Simulation summary

With r2SCAN+SOC, we obtain for WCrZr10 (P-1) a computed band gap of 0.0 eV.